Simulation summary

1. SrMnO3 (C2/c): r²SCAN+U density ρ 5.07 g/cc, signed distance to the hull of all other phases (positive above) 45 meV atom⁻¹
2. tetragonal Hf2WN2 (I4/mmm): DFT-r2SCAN density ρ 14.85 g/cc, signed distance to the hull of all other phases (positive above) 236 meV atom⁻¹, atomisation energy per atom 7.35 eV/atom, electronic DOS g(E_F) 0.52 per eV per atom
3. trigonal Nb6C3Te5 (P31m): DFT-PBE density ρ 6.57 g/cc, signed distance to the hull of all other phases (positive above) 41 meV atom⁻¹, atomisation energy per atom 6.04 eV/atom, electronic DOS g(E_F) 0.25 per eV per atom
4. hexagonal KMo3Se3 (P63/m): r²SCAN+rVV10 density ρ 5.92 g/cc, signed distance to the hull of all other phases (positive above) -114 meV atom⁻¹, atomisation energy per atom 4.69 eV/atom
5. rhombohedral Ba2PCl (R-3m): r²SCAN+rVV10 density ρ 4.07 g/cc, signed distance to the hull of all other phases (positive above) -36 meV atom⁻¹, atomisation energy per atom 4.32 eV/atom; vs observed: density 4.01 g/cm³ (anti-α-NaFeO2 type)
6. Al8V5O20(PO4)3 (P1): r²SCAN+U density ρ 2.17 g/cc, signed distance to the hull of all other phases (positive above) 31 meV atom⁻¹
7. La4Mn3O12 (I4/m): DFT-PBE density ρ 6.57 g/cc, signed distance to the hull of all other phases (positive above) 68 meV atom⁻¹, atomisation energy per atom 6.07 eV/atom
8. tetragonal NiRh2O4 (nickel rhodite) (I41/amd): r²SCAN+U density ρ 7.14 g/cc
9. monoclinic Yb2O3 (ytterbium oxide) (C2/m): r²SCAN+rVV10 density ρ 10.20 g/cc, signed distance to the hull of all other phases (positive above) 32 meV atom⁻¹, atomisation energy per atom 6.12 eV/atom; vs observed: Yb2O3 (cubic, Ia-3): density 9.204 g/cm³
10. Au4InBi (F-43m): DFT-r2SCAN density ρ 14.70 g/cc, signed distance to the hull of all other phases (positive above) 81 meV atom⁻¹, atomisation energy per atom 3.08 eV/atom, electronic DOS g(E_F) 0.32 per eV per atom
11. cubic Cs3TaS4 (I-43m): r²SCAN+rVV10 density ρ 4.06 g/cc, signed distance to the hull of all other phases (positive above) 69 meV atom⁻¹, atomisation energy per atom 4.35 eV/atom
12. cubic Sc6ZnAlN2 (Fm-3m): DFT-r2SCAN density ρ 3.82 g/cc, signed distance to the hull of all other phases (positive above) -12 meV atom⁻¹, atomisation energy per atom 5.04 eV/atom, electronic DOS g(E_F) 0.36 per eV per atom
13. cubic In6AlIrSiO8 (F-43m): DFT-PBE density ρ 6.86 g/cc, atomisation energy per atom 4.82 eV/atom
14. rhombohedral LiGdN2H2 (R-3m): r²SCAN+rVV10 density ρ 5.53 g/cc, signed distance to the hull of all other phases (positive above) 90 meV atom⁻¹, atomisation energy per atom 4.28 eV/atom
15. orthorhombic CaPt (Cmcm), no spin: DFT-PBE density ρ 8.36 g/cc, atomisation energy per atom 4.58 eV/atom, electronic DOS g(E_F) 0.18 per eV per atom
16. VOF (P42/m): DFT-PBE density ρ 4.27 g/cc, signed distance to the hull of all other phases (positive above) -1 meV atom⁻¹, atomisation energy per atom 5.76 eV/atom, electronic DOS g(E_F) 0.39 per eV per atom; vs observed: VOF (rutile, P42/mnm): density 4.41 g/cm³ (X-ray density, X-ray cell)
17. rhombohedral Ni3PbSbS2 (R-3m): DFT-r2SCAN density ρ 7.63 g/cc, signed distance to the hull of all other phases (positive above) 70 meV atom⁻¹, atomisation energy per atom 3.95 eV/atom, electronic DOS g(E_F) 0.38 per eV per atom
18. trigonal KNbCl6 (potassium hexachloroniobate(V)) (P312): r²SCAN+rVV10 density ρ 2.38 g/cc, atomisation energy per atom 3.70 eV/atom
19. monoclinic Rb3Cu8S6 (C2/m): DFT-PBE density ρ 4.71 g/cc, signed distance to the hull of all other phases (positive above) 53 meV atom⁻¹, atomisation energy per atom 3.37 eV/atom, electronic DOS g(E_F) 0.361 per eV per atom
20. SnO (Pmn21): r²SCAN+rVV10 density ρ 5.88 g/cc, signed distance to the hull of all other phases (positive above) 130 meV atom⁻¹, atomisation energy per atom 4.49 eV/atom; vs observed: SnO (P4/nmm): density 6.5 g/cm³; SnO (tetragonal, P4/nmm): cohesive energy 4.3188 eV per atom (0 K)
21. tetragonal LaCoSi (P4/nmm): DFT-PBEsol density ρ 6.55 g/cc, electronic DOS g(E_F) 0.44 per eV per atom
22. monoclinic B28O41Cl2 (C2): r²SCAN+rVV10 density ρ 2.41 g/cc, signed distance to the hull of all other phases (positive above) 30 meV atom⁻¹, atomisation energy per atom 6.67 eV/atom
23. trigonal TmPd5In3 (P3m1): DFT-PBE density ρ 10.57 g/cc, electronic DOS g(E_F) 0.46 per eV per atom
24. orthorhombic CsCuTe4 (P212121): r²SCAN+rVV10 density ρ 5.22 g/cc, signed distance to the hull of all other phases (positive above) 47 meV atom⁻¹, atomisation energy per atom 2.85 eV/atom
25. MgVCl4 (P2/m): r²SCAN+U density ρ 2.52 g/cc, signed distance to the hull of all other phases (positive above) 86 meV atom⁻¹
26. tetragonal RbV2HS2 (P4/mmm): r²SCAN+rVV10 density ρ 3.93 g/cc, signed distance to the hull of all other phases (positive above) -70 meV atom⁻¹, atomisation energy per atom 4.32 eV/atom
27. orthorhombic SbAsP2 (P212121): r²SCAN+rVV10 density ρ 4.51 g/cc, atomisation energy per atom 3.18 eV/atom, electronic DOS g(E_F) 0.01 per eV per atom
28. orthorhombic Ba3In2Sn2 (Pmma): DFT-r2SCAN density ρ 5.41 g/cc, signed distance to the hull of all other phases (positive above) 23 meV atom⁻¹, atomisation energy per atom 3.23 eV/atom, electronic DOS g(E_F) 0.30 per eV per atom
29. defect chalcopyrite zinc indium selenide: r²SCAN+rVV10 density ρ 5.41 g/cc, signed distance to the hull of all other phases (positive above) -19 meV atom⁻¹, atomisation energy per atom 3.28 eV/atom; vs observed: density 5.44 g/cm³ (defect chalcopyrite)
30. HfWSiO7 (P63mc): DFT-PBE density ρ 4.21 g/cc, signed distance to the hull of all other phases (positive above) 16 meV atom⁻¹, atomisation energy per atom 6.86 eV/atom
31. tetragonal ThZrI8 (I-4): r²SCAN+rVV10 density ρ 5.97 g/cc, signed distance to the hull of all other phases (positive above) 80 meV atom⁻¹, atomisation energy per atom 3.55 eV/atom
32. Eu2OsH6 (P63mc): DFT-r2SCAN density ρ 8.16 g/cc, signed distance to the hull of all other phases (positive above) 42 meV atom⁻¹, atomisation energy per atom 3.57 eV/atom